Calculated properties

- HfO2 [P42/nmc], neutral Li interstitial, 24-atom cell: PBEsol (remark: doubtful) total magnetization of the cell 0.274 μ_B, maximum spin magnetic moment on a single atom 0.034 μ_B
- GaAlAsSb [Pmm2], Fe substituting for Ga, 12.5% Fe: PBE (remark: doubtful: the moment doesn't fit the electron count, so bands are partly filled on this k-mesh) total magnetization of the cell 3.862 μ_B, maximum spin magnetic moment on a single atom 3.026 μ_B
- CdZnAl4O8 [F-43m], neutral Al vacancy, 28-atom cell: revTPSS total magnetization of the cell 3 μ_B, maximum spin magnetic moment on a single atom 0.443 μ_B
- CrN [I4/mmm], neutral vacancy on the Cr sublattice, 32-atom supercell: AM05 total magnetization of the cell 2.163 μ_B, maximum spin magnetic moment on a single atom 2.116 μ_B
- In2Al3As4Sb [Cm], Se substituting for As (site 4 of 4), 1 in 12: vdW-DF-cx (remark: doubtful) total magnetization of the cell 0.101 μ_B, maximum spin magnetic moment on a single atom 0.020 μ_B
- 3C-GeC, neutral Li in an interstitial position, 54-atom supercell: LDA (remark: doubtful) total magnetization of the cell 0.009 μ_B, maximum spin magnetic moment on a single atom 0.000 μ_B
- Mg₃Al₂O₆ [R3m], neutral vacancy on the Mg sublattice (site 2 of 3), 44-atom supercell: revPBE+D3(BJ) total magnetization of the cell 2.001 μ_B, maximum spin magnetic moment on a single atom 0.460 μ_B
- ordered Si₀.₅Ge₀.₂₅Sn₀.₂₅ [P3m1], Al on the Si site (next to 1 Si and 3 Sn), 1 out of 18: LDA (remark: doubtful) total magnetization of the cell 0.467 μ_B, maximum spin magnetic moment on a single atom 0.059 μ_B
- MnNiCl₄, In on the Mn site in a sheet, doped with 25% indium: LDA+U total magnetization of the cell 22 μ_B, maximum spin magnetic moment on a single atom 4.566 μ_B
- Y3ScO6 [P3m1], Cl substituting for O (next to 4 Y), 1 in 18: PBE total magnetization of the cell 1.001 μ_B, maximum spin magnetic moment on a single atom 0.140 μ_B
- GaAlPAs [R3m], neutral P self-interstitial, 28-atom supercell: PBEsol (remark: doubtful: the moment doesn't fit the electron count, so bands are partly filled on this k-mesh) total magnetization of the cell 0.778 μ_B, maximum spin magnetic moment on a single atom 0.110 μ_B
- ilmenite CdSnO3 [R-3], neutral Sn vacancy, 30-atom cell: PBE total magnetization of the cell 4.001 μ_B, maximum spin magnetic moment on a single atom 0.652 μ_B
- MoSeTe [P6̄m2], neutral F in an interstitial position, 24-atom supercell: rev-vdW-DF2 (remark: doubtful: the moment doesn't fit the electron count, so bands are partly filled on this k-mesh) total magnetization of the cell 0.860 μ_B, maximum spin magnetic moment on a single atom 0.157 μ_B
- Si2AsP, neutral As vacancy (site 3 of 3) in a sheet, 36-atom cell: LDA (remark: doubtful) total magnetization of the cell 0.000 μ_B, maximum spin magnetic moment on a single atom 0.000 μ_B
- CrW₃C₂N₂ [Fmm2], neutral vacancy on the W sublattice (next to 4 C and 2 N), -2.4% biaxial strain in the (001) plane of the ordered structure, 24-atom supercell: HSE06 total magnetization of the cell 2.274 μ_B, maximum spin magnetic moment on a single atom 1.627 μ_B
- CdZn5STe5 [P3m1], In substituting for Cd, 1 in 4: PBEsol (remark: doubtful: the moment doesn't fit the electron count, so bands are partly filled on this k-mesh) total magnetization of the cell 0.556 μ_B, maximum spin magnetic moment on a single atom 0.076 μ_B
- ScGe₂SbTe₅ [P3m1], Al on the Ge site (site 2 of 2), 1 out of 8: rVV10 (remark: doubtful: the moment doesn't fit the electron count, so bands are partly filled on this k-mesh) total magnetization of the cell 0.544 μ_B, maximum spin magnetic moment on a single atom 0.085 μ_B
- NaMgBO3 [C2/c], Ge substituting for B, 25% Ge: LAK total magnetization of the cell 1 μ_B, maximum spin magnetic moment on a single atom 0.271 μ_B
- NaAuF4 [I4/mcm], neutral Na interstitial, 24-atom cell: LDA (remark: doubtful) total magnetization of the cell 0.054 μ_B, maximum spin magnetic moment on a single atom 0.018 μ_B
- ordered ZnS₀.₈Se₀.₂ [R3m], Li on the Zn site (site 2 of 5), doped with 20% lithium: r2SCAN+rVV10 (remark: doubtful: the moment doesn't fit the electron count, so bands are partly filled on this k-mesh) total magnetization of the cell 0.687 μ_B, maximum spin magnetic moment on a single atom 0.378 μ_B
- Ba₂CuO₂Cl [R3̄m], neutral vacancy on the Cu sublattice, 24-atom supercell: r2SCAN total magnetization of the cell 1 μ_B, maximum spin magnetic moment on a single atom 0.154 μ_B
- GdYPt2Bi2 [R3m], Lu substituting for Y, 1 in 4: PBEsol total magnetization of the cell 28.04 μ_B, maximum spin magnetic moment on a single atom 6.815 μ_B
- CdIn₂Se₄ [P4̄2m], neutral vacancy on the Cd sublattice, 28-atom supercell: r2SCAN total magnetization of the cell 2 μ_B, maximum spin magnetic moment on a single atom 0.299 μ_B
- Ge5SiN8 [R-3m], Bi substituting for Ge (4-fold site), 1 in 10: AM05 (remark: doubtful) total magnetization of the cell 0.238 μ_B, maximum spin magnetic moment on a single atom 0.039 μ_B
- 2H-WSSe, neutral S antisite on the W site, 24-atom supercell: LDA (remark: doubtful: the moment doesn't fit the electron count, so bands are partly filled on this k-mesh) total magnetization of the cell 0.562 μ_B, maximum spin magnetic moment on a single atom 0.127 μ_B
- Hf3S4Se2, Br substituting for S (site 1 of 2) in a sheet, 8.33% Br: PBE (remark: doubtful) total magnetization of the cell 0.015 μ_B, maximum spin magnetic moment on a single atom 0.001 μ_B
- ordered Ga₀.₇₅Al₀.₂₅N [P3m1], Cd on the Al site, +3% (0001) epitaxial strain, dopant fraction 1/4: LDA (remark: doubtful) total magnetization of the cell 0.001 μ_B, maximum spin magnetic moment on a single atom 0.000 μ_B
- HfNBr [Pmmn], neutral Hf vacancy, 24-atom cell: TPSS (remark: doubtful: the moment doesn't fit the electron count, so bands are partly filled on this k-mesh) total magnetization of the cell 3.742 μ_B, maximum spin magnetic moment on a single atom 0.415 μ_B
- 8H-SiC, B on the C site (site 3 of 4), doped with 12.5% boron: rSCAN (remark: doubtful) total magnetization of the cell 0.178 μ_B, maximum spin magnetic moment on a single atom 0.074 μ_B
- alpha-AlF₃ [R3̄c], neutral vacancy on the Al sublattice, 32-atom supercell: LDA total magnetization of the cell 3 μ_B, maximum spin magnetic moment on a single atom 0.391 μ_B
- NiPS3 [C2/m], neutral Ni vacancy, 30-atom cell: r2SCAN+rVV10 total magnetization of the cell 0.000 μ_B, maximum spin magnetic moment on a single atom 1.411 μ_B
- SnGe₃Si₂N₈ [Pm], Al on the Ge site (site 1 of 3), 1 out of 6: PBE (remark: doubtful: the moment doesn't fit the electron count, so bands are partly filled on this k-mesh) total magnetization of the cell 0.699 μ_B, maximum spin magnetic moment on a single atom 0.098 μ_B